| Compound | Space group | Method | Result |
|---|---|---|---|
| Pt2AgSn | P4/mmm | r2SCAN | width of the energy range where the principal components of Re ε differ in sign 0.00 eV; average interband ε₂ between 800 and 2500 nm 15 |
| Pd14AlSn | P4/mmm, No. 123 | r2SCAN | bulk resistivity times mean free path along the axis where the product is largest 10.5 ×10⁻¹⁶ Ω m² |
| Cs2CaEuSb2 | P-4m2, No. 115 | r2SCAN+rVV10 | minimum calcium–antimony bond distance d_min 3.21 Å; minimum europium–antimony bond distance d_min 3.21 Å; minimum cesium–antimony bond distance d_min 3.87 Å |
| BaSr5Au3 | P2/m | r2SCAN | Ba 5d partial density of states at the Fermi level per eV per Ba atom 0.78; Sr 4d partial density of states at the Fermi level per eV per Sr atom 0.51; Au 5d partial density of states at the Fermi level per eV per Au atom 0.019 |
| EuCuTeO6 | P-31c | r2SCAN | minimum tellurium–oxygen bond distance d_min 1.92 Å; minimum copper–oxygen bond distance d_min 1.98 Å; minimum europium–oxygen bond distance d_min 2.36 Å |
| K2MgZnP2 | Ibam | r2SCAN | electron effective mass m* 0.37 m0 |
| MgCr3(SO4)3(SeO4)3 | P1 | HSE06 | max abs(m) in Cr atomic spheres 2.46 μB |
| HfNb5C6 | C2/m, No. 12 | r2SCAN | bare Drude plasma energy 5.93 eV; lowest of the three principal unscreened plasma energies 5.56 eV; energy of the lowest plasmon mode 18.02 eV; localized surface plasmon resonance quality factor −ε_1/ε_2 at 633 nm 0.19; fraction of incident sunlight absorbed by an opaque specimen 41 %; T_lum (film thickness 10 nm) 46 % |
| Ni2Pt3Ag | P-3m1, No. 164 | r2SCAN | volume magnetization μ_0M 0.36 T; spin polarisation P(E_F) -41 % |
| LaAu3Si2 | C2/m | r2SCAN | shear modulus G 30.0 GPa; Young's modulus 81.6 GPa; Poisson ratio 0.36; crystal density 11 g/cm3; K 95.7 GPa; universal anisotropic index 1.9 |
| Ba2CaPd4Bi3 | P-4m2 | r2SCAN+rVV10 | abs. cross section per particle volume (small sphere in water, 400–700 nm) 20 μm²/μm³; abs. cross section per particle volume (small sphere in water, 700–1350 nm) 7.6 μm²/μm³ |
| Ho3Ir2Ge3 | Cmcm | r2SCAN | reflectance dip wavelength 540 nm; reflectance at the local minimum of the reflection spectrum 40 % |
| KNaTiBr6 | P312 | r2SCAN+rVV10 | 3p-projected electron count per K site in the occupied bands 6.0; potassium 3p band centre (filled states only, valence band top at zero) -11.87 eV; 3d-projected electron count per Ti site in the occupied bands 2.5; 4p-projected electron count per Br site in the occupied bands 5.5; bromine 4p band centre (filled states only, valence band top at zero) -1.31 eV |
| Cd2UOsO8 | Cmmm, No. 65 | r2SCAN shifted to the HSE06 gap | real part of the refractive index for E ∥ a at 589 nm 2.61; n (E ∥ b, λ = 589 nm) 2.09; refractive index at 589 nm for light polarized along c 2.76 |
| GdIr2B2 | Fddd, No. 70 | r2SCAN | computed bandgap 0.00 eV |
| HfTaAlC | P-6m2, No. 187 | r2SCAN | abs. cross section per particle volume (small sphere in water, 400–700 nm) 14 μm²/μm³; abs. cross section per particle volume (small sphere in water, 700–1350 nm) 5.2 μm²/μm³ |